Computed values

Within PBEsol, ordered GaP0.5As0.5 (space group Pmn21, no. 31) ((001) in-plane biaxial strain of +1%) is found to have a computed direct band gap of 0.961 eV. Measurements on GaP0.5As0.5 (alloy, F-43m) find a smallest direct gap of 2.04 eV (polycrystal, 1e+17 carriers per cm³, 300 K, electroreflectance). Within r2SCAN+rVV10, NiMn (space group P-6m2, no. 187) (remark: not the ground state; doubtful) is found to have a mean density of states in a window of roughly ±0.2 eV centred on E_F of 1.406 states/eV per atom and a Fermi velocity averaged over the Fermi surface of 2.834 10⁵ m/s. Within PBEsol, Hf3GeO8 (space group Cmmm) is found to have a wavenumber of the lowest-lying optical phonon at the Brillouin zone centre (negative if imaginary) of 76.93 cm⁻¹. Within PET-OMat-S (machine-learned potential), ZnMnSb2 (space group P4/nmm, no. 129) (remark: not the ground state) is found to have a wavenumber of the lowest-lying optical phonon at the Brillouin zone centre (negative if imaginary) of -66.30 cm⁻¹. In2AlAs2Sb (space group Imm2, no. 44) was studied in PET-OMat-S (machine-learned potential) (remark: without LO-TO splitting), where its highest-frequency Γ mode without LO–TO splitting equals 316 cm⁻¹. Within EAM (force field), Ti2Co3Al3 (space group P-4m2, no. 115) ((001) in-plane biaxial strain of +1.5%) (remark: doubtful: it relaxed to a cell whose proportions differ from the given one's by over 8%) is found to have a mean atomic volume of 14.8 Å³ per atom. Cd3PBi (space group Pmm2, no. 25) was studied in MS2, where its mean density of states in a window of roughly ±0.2 eV centred on E_F equals 0.221 states/eV per atom. Within r2SCAN+D3(BJ), GaAlAsSb (space group Pmm2, no. 25) is found to have a mean atomic volume of 25.5 Å³ per atom. CuCdO2 (space group P3m1, no. 156) was studied in LDA, where its mean density of states in a window of roughly ±0.2 eV centred on E_F equals 0.733 states/eV per atom and its Fermi velocity averaged over the Fermi surface equals 1.920 10⁵ m/s. α-tungsten silicide ([110] axis strained uniaxially by -2.4%) was studied in LDA+SOC, where its mean density of states in a window of roughly ±0.2 eV centred on E_F equals 0.096 states/eV per atom. GeSiCSn (space group P3m1, no. 156) was studied in r2SCAN (remark: doubtful: it includes the strain energy of another functional's geometry), where its formation energy per atom equals 0.49 eV per atom. Within PET-OMat-S (machine-learned potential), Zr4TiN5 (space group C2/m) (+1.5% biaxial strain in the (001) plane) is found to have a mean atomic volume of 11.9 Å³ per atom. ordered Ge0.75Sn0.25 (space group P-4m2, no. 115) was studied in r2SCAN+SOC (remark: doubtful), where its mean density of states in a window of roughly ±0.2 eV centred on E_F equals 0.030 states/eV per atom. Within PBEsol, TaZrN2 (space group P-6m2, no. 187) (at the lattice parameters of HfZrN2) is found to have a mean density of states in a window of roughly ±0.2 eV centred on E_F of 0.452 states/eV per atom, an unscreened plasma energy averaged over polarisation directions of 4.938 eV, an unscreened plasma energy in the basal plane of 3.770 eV, a c-axis unscreened plasma energy of 6.689 eV, a ρ × λ (directional average) of 9.632 10⁻¹⁶ Ω m² and a basal-plane ρλ of 16.36 10⁻¹⁶ Ω m². Within SevenNet-0 (machine-learned potential), YbMg2Bi2 (space group P-3m1) (+2.4% biaxial strain in the (0001) plane) is found to have a strain-induced change in total energy of 3.784 meV/atom and a ⟨σ_∥⟩ (tension positive) of 0.810 GPa. Within PBE, PdNi3Ge2Si2 (space group Pm, no. 6) ((010) in-plane biaxial strain of -1.5%) is found to have a mean density of states in a window of roughly ±0.2 eV centred on E_F of 0.286 states/eV per atom, a strain-induced change in total energy of 3.406 meV/atom and a ⟨σ_∥⟩ (tension positive) of -2.603 GPa. Within PBE, YCo4P12 (space group Im-3, no. 204) is found to have a computed E_g sampled on the k-grid (possibly larger than the full-zone gap, set to 0 when less than 0.1 eV) of 0.00 eV. Within rVV10, W2MoReS8 (space group P3m1, no. 156) (+4.5% shear deformation between [1-100] and [0001]) is found to have a mean density of states in a window of roughly ±0.4 eV centred on E_F of 0.316 states/eV per atom, a strain-induced change in total energy of 1.670 meV/atom and a shear component of the stress tensor of 0.576 GPa. Within HSE06@PBE, bismuth oxyselenide (space group I4/mmm, no. 139) (at 4.5 GPa) is found to have a computed VBM–CBM gap of 1.27 eV. InBP2 (space group R3m, no. 160) was studied in PBE, where its formation energy per atom equals 0.15 eV per atom. SrGeS3 (space group R3m) was studied in LDA (remark: doubtful: it includes the strain energy of another functional's geometry), where its formation energy per atom equals -0.74 eV per atom. WPb2 (space group P6222, no. 180) was studied in r2SCAN (remark: without LO-TO splitting), where its highest-frequency Γ mode without LO–TO splitting equals 154 cm⁻¹. Within PBE, SnSi5Ge6 (space group Pm, no. 6) (under uniaxial strain of +1.6% in the [100] direction, other dimensions fixed) is found to have a strain-induced change in total energy of 2.345 meV/atom and an applied uniaxial stress (σ > 0 for tension) of 2.135 GPa. Within PBEsol, MnCoNi2 (space group Pmmm, no. 47) (under uniaxial strain of -3.6% in the [100] direction, other dimensions fixed) is found to have a mean density of states in a window of roughly ±0.4 eV centred on E_F of 1.300 states/eV per atom, a largest local spin magnetic moment μ_spin of 2.646 Bohr magnetons and an applied uniaxial stress (σ > 0 for tension) of -15.52 GPa.